DFT results

PBEsol run on CrB-type tantalum monoboride finished: density of states within about 0.4 eV of the Fermi level = 0.209 states/eV per atom